Calculated properties

Task: estimate the r2SCAN meta-GGA result for Fe8Mn (R-3).
Answer: rigidity modulus 58 GPa and E 154 GPa